{"compound": "InGaZnO₄ quenched into the amorphous state at 270 K ps⁻¹", "system": "O atom (bonded to 2 In and 1 Zn; 3.78 Å from the defect) at interstitial H (charge +1; as a hydroxyl; nearest metals Ga at 2.3 Å, Zn at 2.5 Å, Zn at 2.6 Å, Ga at 2.6 Å and Zn at 2.8 Å)", "method": "DFT-r2SCAN", "remark": "not checked against measurements; a learned potential made the glass; includes a lasting rearrangement of the glass; without the cell's charged background, about 0.2 eV higher per unit of positive charge; with the core hole its sign may differ", "initial-state O 1s core-level shift (CLS) from the mean O binding energy in the defect-free film [eV]": -0.39, "O 1s BE shift (initial state only, same atom, defective minus pristine) [eV]": 0.01}